{"compound": "trigonal MgGeF₆", "space_group": "P312", "method": "r²SCAN", "Vzz at the Mg nucleus [×10²¹ V/m²]": -0.42, "asymmetry parameter of the electric field gradient at Mg": 0.00, "Mg quadrupolar coupling constant CQ (absolute value) [MHz]": 2.01, "frequency of the uppermost Mg NQR line [MHz]": 0.604, "Vzz at the Ge nucleus [×10²¹ V/m²]": -0.97, "asymmetry parameter of the electric field gradient at Ge": 0.00}
{"compound": "cubic Ba₂NiTeO₆", "space_group": "Fm3̄m", "method": "r2SCAN+U", "Vzz at the Ba nucleus [×10²¹ V/m²]": -0.022, "asymmetry parameter of the electric field gradient at Ba": 0.00, "Ba quadrupolar coupling constant CQ (absolute value) [MHz]": 0.128, "frequency of the uppermost Ba NQR line [MHz]": 0.064, "Vzz at the Ni nucleus [×10²¹ V/m²]": -0.12, "asymmetry parameter of the electric field gradient at Ni": 0.00}
{"compound": "monoclinic PuB₂O₆", "space_group": "C2", "method": "r2SCAN+rVV10", "Vzz at the B nucleus [×10²¹ V/m²]": 2.52, "asymmetry parameter of the electric field gradient at B": 0.46, "B quadrupolar coupling constant CQ (absolute value) [MHz]": 2.47, "frequency of the uppermost B NQR line [MHz]": 1.28}
{"compound": "Ca3Pt6Si2", "space_group": "Im-3m", "method": "r²SCAN", "Vzz at the Ca nucleus [×10²¹ V/m²]": 4.34, "asymmetry parameter of the electric field gradient at Ca": 0.00, "Ca quadrupolar coupling constant CQ (absolute value) [MHz]": 4.28, "frequency of the uppermost Ca NQR line [MHz]": 0.917, "Vzz at the Si nucleus [×10²¹ V/m²]": 3.88, "asymmetry parameter of the electric field gradient at Si": 0.00}
{"compound": "MnNi5Si", "space_group": "P4/mmm", "method": "r²SCAN", "Vzz at the Mn nucleus [×10²¹ V/m²]": -0.80, "asymmetry parameter of the electric field gradient at Mn": 0.00, "Mn quadrupolar coupling constant CQ (absolute value) [MHz]": 6.35, "frequency of the uppermost Mn NQR line [MHz]": 1.90, "Vzz at the Si nucleus [×10²¹ V/m²]": 0.64, "asymmetry parameter of the electric field gradient at Si": 0.00}
{"compound": "orthorhombic BaAg₂SiS₄", "space_group": "I222", "method": "r²SCAN", "Vzz at the Si nucleus [×10²¹ V/m²]": 0.50, "asymmetry parameter of the electric field gradient at Si": 0.05, "Vzz at the S nucleus [×10²¹ V/m²]": 9.25, "asymmetry parameter of the electric field gradient at S": 0.86, "S quadrupolar coupling constant CQ (absolute value) [MHz]": 15.5, "frequency of the uppermost S NQR line [MHz]": 8.66}
{"compound": "rhombohedral Ba₆Lu₂W₃O₁₈", "space_group": "R3̄m", "method": "r²SCAN", "Vzz at the Lu nucleus [×10²¹ V/m²]": 3.10, "asymmetry parameter of the electric field gradient at Lu": 0.00, "Lu quadrupolar coupling constant CQ (absolute value) [MHz]": 261, "frequency of the uppermost Lu NQR line [MHz]": 56.0}
{"compound": "Er3Al5O12", "space_group": "Ia-3d", "method": "r²SCAN", "Vzz at the O nucleus [×10²¹ V/m²]": 2.44, "asymmetry parameter of the electric field gradient at O": 0.95, "O quadrupolar coupling constant CQ (absolute value) [MHz]": 1.51, "frequency of the uppermost O NQR line [MHz]": 0.403}
{"compound": "monoclinic PdSnS₄", "space_group": "P2/m", "method": "r2SCAN+rVV10", "Vzz at the Sn nucleus [×10²¹ V/m²]": -4.35, "asymmetry parameter of the electric field gradient at Sn": 0.70}
{"compound": "trigonal TiVGaN", "space_group": "P3̄m1", "method": "r²SCAN", "Vzz at the Ti nucleus [×10²¹ V/m²]": 1.23, "asymmetry parameter of the electric field gradient at Ti": 0.00, "Ti quadrupolar coupling constant CQ (absolute value) [MHz]": 7.33, "frequency of the uppermost Ti NQR line [MHz]": 1.57, "Vzz at the V nucleus [×10²¹ V/m²]": -0.87, "asymmetry parameter of the electric field gradient at V": 0.00}
{"compound": "monoclinic MgAlO(AsO₄)", "space_group": "C2/c", "method": "r²SCAN", "Vzz at the Mg nucleus [×10²¹ V/m²]": -3.56, "asymmetry parameter of the electric field gradient at Mg": 0.62, "Mg quadrupolar coupling constant CQ (absolute value) [MHz]": 17.1, "frequency of the uppermost Mg NQR line [MHz]": 4.82, "Vzz at the Al nucleus [×10²¹ V/m²]": -5.94, "asymmetry parameter of the electric field gradient at Al": 0.21}
{"compound": "rhombohedral Sr₂V(BO₃)₂", "space_group": "R3̄m", "method": "r2SCAN+U", "Vzz at the Sr nucleus [×10²¹ V/m²]": 9.33, "asymmetry parameter of the electric field gradient at Sr": 0.00, "Sr quadrupolar coupling constant CQ (absolute value) [MHz]": 68.8, "frequency of the uppermost Sr NQR line [MHz]": 11.5, "Vzz at the V nucleus [×10²¹ V/m²]": -0.51, "asymmetry parameter of the electric field gradient at V": 0.02}
{"compound": "orthorhombic Y₂Pd₂Si₃", "space_group": "Cmcm", "method": "r²SCAN", "Vzz at the Pd nucleus [×10²¹ V/m²]": -3.90, "asymmetry parameter of the electric field gradient at Pd": 0.10, "Pd quadrupolar coupling constant CQ (absolute value) [MHz]": 62.2, "frequency of the uppermost Pd NQR line [MHz]": 18.6}
{"compound": "rhombohedral Y₂Zn₁₅Ga₂", "space_group": "R3̄m", "method": "r²SCAN", "Vzz at the Y nucleus [×10²¹ V/m²]": 0.91, "asymmetry parameter of the electric field gradient at Y": 0.00, "Vzz at the Ga nucleus [×10²¹ V/m²]": -6.95, "asymmetry parameter of the electric field gradient at Ga": 0.00, "Ga quadrupolar coupling constant CQ (absolute value) [MHz]": 28.7, "frequency of the uppermost Ga NQR line [MHz]": 14.4}
{"compound": "orthorhombic KCuThSeS₂", "space_group": "Cmcm", "method": "r2SCAN+rVV10", "Vzz at the Se nucleus [×10²¹ V/m²]": 9.40, "asymmetry parameter of the electric field gradient at Se": 0.84, "Vzz at the S nucleus [×10²¹ V/m²]": 5.59, "asymmetry parameter of the electric field gradient at S": 0.03, "S quadrupolar coupling constant CQ (absolute value) [MHz]": 9.39, "frequency of the uppermost S NQR line [MHz]": 4.69}
{"compound": "PbCl2-type ThS₂", "method": "r²SCAN", "Vzz at the Th nucleus [×10²¹ V/m²]": -18.8, "asymmetry parameter of the electric field gradient at Th": 0.46, "Th quadrupolar coupling constant CQ (absolute value) [MHz]": 1412, "frequency of the uppermost Th NQR line [MHz]": 408}
{"compound": "triclinic C₁₂H₁₉Cl₂N₃OPd", "space_group": "P1̄", "method": "r2SCAN+rVV10", "Vzz at the O nucleus [×10²¹ V/m²]": -16.7, "asymmetry parameter of the electric field gradient at O": 0.96, "O quadrupolar coupling constant CQ (absolute value) [MHz]": 10.3, "frequency of the uppermost O NQR line [MHz]": 2.75}
{"compound": "tetragonal Y₃PdCu₂", "space_group": "P4/mmm", "method": "r²SCAN", "Vzz at the Pd nucleus [×10²¹ V/m²]": -1.79, "asymmetry parameter of the electric field gradient at Pd": 0.00, "Pd quadrupolar coupling constant CQ (absolute value) [MHz]": 28.6, "frequency of the uppermost Pd NQR line [MHz]": 8.58, "Vzz at the Cu nucleus [×10²¹ V/m²]": 0.60, "asymmetry parameter of the electric field gradient at Cu": 0.00}
{"compound": "orthorhombic ScNpO₄", "space_group": "Cmmm", "method": "r2SCAN+U", "Vzz at the Sc nucleus [×10²¹ V/m²]": 4.47, "asymmetry parameter of the electric field gradient at Sc": 0.46, "Sc quadrupolar coupling constant CQ (absolute value) [MHz]": 23.8, "frequency of the uppermost Sc NQR line [MHz]": 4.99}
{"compound": "AlTa3N4", "space_group": "Pm-3m", "method": "r²SCAN", "Vzz at the Al nucleus [×10²¹ V/m²]": 0.00, "Vzz at the Ta nucleus [×10²¹ V/m²]": 1.86, "asymmetry parameter of the electric field gradient at Ta": 0.00, "Ta quadrupolar coupling constant CQ (absolute value) [MHz]": 142, "frequency of the uppermost Ta NQR line [MHz]": 30.5}
{"compound": "tetragonal RhIn₃", "space_group": "P4₂/mnm", "method": "r²SCAN", "Vzz at the Rh nucleus [×10²¹ V/m²]": 2.00, "asymmetry parameter of the electric field gradient at Rh": 0.20}
{"compound": "tetragonal Y₅Pd₂Bi", "space_group": "I4/mcm", "method": "r²SCAN", "Vzz at the Pd nucleus [×10²¹ V/m²]": 5.86, "asymmetry parameter of the electric field gradient at Pd": 0.60, "Pd quadrupolar coupling constant CQ (absolute value) [MHz]": 93.6, "frequency of the uppermost Pd NQR line [MHz]": 26.4, "Vzz at the Bi nucleus [×10²¹ V/m²]": 2.80, "asymmetry parameter of the electric field gradient at Bi": 0.00}
{"compound": "ZnNi3(P2O7)2", "space_group": "P21/c", "method": "r2SCAN+U", "Vzz at the Zn nucleus [×10²¹ V/m²]": 9.52, "asymmetry parameter of the electric field gradient at Zn": 0.04, "Zn quadrupolar coupling constant CQ (absolute value) [MHz]": 28.1, "frequency of the uppermost Zn NQR line [MHz]": 8.42}
{"compound": "trigonal NaInZrBr₆", "space_group": "P3̄1c", "method": "r2SCAN+rVV10", "Vzz at the Na nucleus [×10²¹ V/m²]": 0.133, "asymmetry parameter of the electric field gradient at Na": 0.00, "Na quadrupolar coupling constant CQ (absolute value) [MHz]": 0.333, "frequency of the uppermost Na NQR line [MHz]": 0.167, "Vzz at the In nucleus [×10²¹ V/m²]": 0.41, "asymmetry parameter of the electric field gradient at In": 0.00}
{"compound": "tetragonal CrCoAl₅", "space_group": "P4/mmm", "method": "r²SCAN", "Vzz at the Co nucleus [×10²¹ V/m²]": 2.58, "asymmetry parameter of the electric field gradient at Co": 0.00, "Co quadrupolar coupling constant CQ (absolute value) [MHz]": 26.2, "frequency of the uppermost Co NQR line [MHz]": 5.61}
{"compound": "tetragonal Tl₂SnCl₂F₂", "space_group": "I4/mmm", "method": "r2SCAN+rVV10", "Vzz at the Tl nucleus [×10²¹ V/m²]": -5.46, "asymmetry parameter of the electric field gradient at Tl": 0.00, "Vzz at the Sn nucleus [×10²¹ V/m²]": 3.66, "asymmetry parameter of the electric field gradient at Sn": 0.00, "Vzz at the Cl nucleus [×10²¹ V/m²]": 3.73, "asymmetry parameter of the electric field gradient at Cl": 0.00}
{"compound": "orthorhombic TaFeP₂", "space_group": "Pnma", "method": "r²SCAN", "Vzz at the Ta nucleus [×10²¹ V/m²]": 6.04, "asymmetry parameter of the electric field gradient at Ta": 0.28, "Ta quadrupolar coupling constant CQ (absolute value) [MHz]": 463, "frequency of the uppermost Ta NQR line [MHz]": 98.4, "Vzz at the Fe nucleus [×10²¹ V/m²]": -5.34, "asymmetry parameter of the electric field gradient at Fe": 0.10}
{"compound": "orthorhombic Y₃ZnN", "space_group": "Cmcm", "method": "r²SCAN", "Vzz at the Zn nucleus [×10²¹ V/m²]": 5.03, "asymmetry parameter of the electric field gradient at Zn": 0.34, "Zn quadrupolar coupling constant CQ (absolute value) [MHz]": 14.8, "frequency of the uppermost Zn NQR line [MHz]": 4.35, "Vzz at the N nucleus [×10²¹ V/m²]": 0.54, "asymmetry parameter of the electric field gradient at N": 0.46}
{"compound": "monoclinic Sc₆Bi₂Sb₃Te", "space_group": "C2/m", "method": "r2SCAN+rVV10", "Vzz at the Bi nucleus [×10²¹ V/m²]": 0.68, "asymmetry parameter of the electric field gradient at Bi": 0.54, "Bi quadrupolar coupling constant CQ (absolute value) [MHz]": 6.95, "frequency of the uppermost Bi NQR line [MHz]": 1.13, "Vzz at the Te nucleus [×10²¹ V/m²]": -1.19, "asymmetry parameter of the electric field gradient at Te": 0.23}
{"compound": "tetragonal Zr₂SiAsTe₂", "space_group": "P4̄m2", "method": "r2SCAN+rVV10", "Vzz at the Zr nucleus [×10²¹ V/m²]": -1.96, "asymmetry parameter of the electric field gradient at Zr": 0.49, "Zr quadrupolar coupling constant CQ (absolute value) [MHz]": 8.33, "frequency of the uppermost Zr NQR line [MHz]": 2.40, "Vzz at the Si nucleus [×10²¹ V/m²]": -7.71, "asymmetry parameter of the electric field gradient at Si": 0.00}
{"compound": "tetragonal SrEuI₂F₂", "space_group": "P4mm", "method": "r2SCAN+rVV10", "Vzz at the Sr nucleus [×10²¹ V/m²]": 3.71, "asymmetry parameter of the electric field gradient at Sr": 0.00, "Sr quadrupolar coupling constant CQ (absolute value) [MHz]": 27.3, "frequency of the uppermost Sr NQR line [MHz]": 4.56, "Vzz at the Eu nucleus [×10²¹ V/m²]": 8.23, "asymmetry parameter of the electric field gradient at Eu": 0.00}
{"compound": "TiVWMo3", "space_group": "P21/m", "method": "r²SCAN", "Vzz at the Ti nucleus [×10²¹ V/m²]": -0.48, "asymmetry parameter of the electric field gradient at Ti": 0.47, "Ti quadrupolar coupling constant CQ (absolute value) [MHz]": 2.87, "frequency of the uppermost Ti NQR line [MHz]": 0.600, "Vzz at the V nucleus [×10²¹ V/m²]": -0.40, "asymmetry parameter of the electric field gradient at V": 0.14}